TiSi in Pnma, dissolved Ag, rich limits set by the pure elements or spontaneous vacancies, ignoring other compounds; RPBE on r2SCAN geometries (remark: the same calculation in r2SCAN missed its lab check); Ti-rich equilibrium activation enthalpy of diffusion via V_Ti, with its most stable site as the zero of energy 8.12 eV; activation energy for Ti-vacancy-mediated diffusion at equilibrium under Si-rich conditions, referenced to the most stable site 4.31 eV
titanium nitride in No. 225, La dissolved, Δμ_i ≤ 0 and vacancy E_f ≥ 0 as the only bounds on the rich limits, no limits from other compounds; r2SCAN (remark: this method missed its lab check); Ti-rich equilibrium activation enthalpy of diffusion via V_Ti, with its most stable site as the zero of energy 5.43 eV; activation energy for Ti-vacancy-mediated diffusion at equilibrium under N-rich conditions, referenced to the most stable site 3.22 eV
Ti2N in P42/mnm, dissolved Ir, rich limits set by the pure elements or spontaneous vacancies, ignoring other compounds; r2SCAN (remark: this method missed its lab check); Ti-rich equilibrium activation enthalpy of diffusion via V_Ti, with its most stable site as the zero of energy 5.60 eV; activation energy for Ti-vacancy-mediated diffusion at equilibrium under N-rich conditions, referenced to the most stable site 3.40 eV
pentatitanium trisilicide in No. 193, Ca dissolved, Δμ_i ≤ 0 and vacancy E_f ≥ 0 as the only bounds on the rich limits, no limits from other compounds; PBEsol on r2SCAN geometries (remark: the same calculation in r2SCAN missed its lab check; this route is in doubt); Ti-rich equilibrium activation enthalpy of diffusion via V_Ti, with its most stable site as the zero of energy 5.68 eV; activation energy for Ti-vacancy-mediated diffusion at equilibrium under Si-rich conditions, referenced to the most stable site 4.33 eV
titanium carbide in No. 225, Sc dissolved, Δμ_i ≤ 0 and vacancy E_f ≥ 0 as the only bounds on the rich limits, no limits from other compounds; r2SCAN (remark: this method missed its lab check; this route is in doubt); Ti-rich equilibrium activation enthalpy of diffusion via V_Ti, with its most stable site as the zero of energy 10.80 eV; activation energy for Ti-vacancy-mediated diffusion at equilibrium under C-rich conditions, referenced to the most stable site 10.00 eV
titanium diboride in No. 191, Fe dissolved, Δμ_i ≤ 0 and vacancy E_f ≥ 0 as the only bounds on the rich limits, no limits from other compounds; RPBE on r2SCAN geometries (remark: the same calculation in r2SCAN missed its lab check; may not be converged with the cell's size; this route is in doubt); Ti-rich equilibrium activation enthalpy of diffusion via V_Ti, with its most stable site as the zero of energy 10.08 eV; activation energy for Ti-vacancy-mediated diffusion at equilibrium under B-rich conditions, referenced to the most stable site 6.70 eV